Calculations on reacted GaMe3 (split into C2H6Ga (on O) and CH3O (with O from the slab, with no bond to the surface)) on bare Cu$_{2}$O (111) substrate (coverage 0.81 per nm²) with r2SCAN on r2SCAN+rVV10 geometries (remark: another termination may be more stable; the surface is metastable, as it has a lower form; includes a rearrangement of the slab; other products may be lower) yield a vacuum-level shift upon adsorption (vs. the adsorbate-free surface) of -0.38 eV.